Computed values

CdV2O4 [I4_1/a, no. 88]; r2SCAN+U; ΔEf: -2.20 eV per atom
BaIn2Te2Se2 [Cccm, no. 66]; r2SCAN+rVV10; bulk modulus B0: 27 GPa